| Crystal | Case | Method | Remark | Removal energy (at the easiest site found, with any ligands taken from the surface) [eV] |
|---|---|---|---|---|
| initially bare Si0.5Ge0.5(100), with buckled dimers (p(2×2)), after adsorbing 9.8 F per nm² | removal of one surface atom as SiF3(g), 1.23 nm² cell | RPBE//r²SCAN+rVV10 | not checked against measurements; a rebuilt layer, which a real surface needn't reach; an upper bound; one random arrangement of the alloy | 2.14 |
| Si(110), with one H on each top Si atom, after adsorbing 4.8 H per nm² | removal of one surface atom as SiH3(g), 1.25 nm² cell | rev-vdW-DF2//r²SCAN+rVV10 | not checked against measurements; a rebuilt layer, which a real surface needn't reach; an upper bound | 2.80 |
| initially bare Cu(100), after adsorbing 3.9 Br per nm² | removal of one surface atom as CuBr(g), 1.01 nm² cell | RPBE//r²SCAN+rVV10 | not checked against measurements; an upper bound | 2.88 |
| HF-modified hydroxylated α-quartz SiO2(0001), starting from 9.7 geminal silanols per nm² and adsorbing 1.4 HF per nm² | removal of one surface atom as H2O(g), 1.44 nm² cell | rev-vdW-DF2//r²SCAN+rVV10 | not checked against measurements; an upper bound | 0.65 |
| initially bare Ge(100), with buckled dimers (p(2×2)), after adsorbing 1.6 Cl per nm² | removal of one surface atom as GeCl2(g), 1.28 nm² cell | rev-vdW-DF2//r²SCAN+rVV10 | not checked against measurements; an upper bound | 2.89 |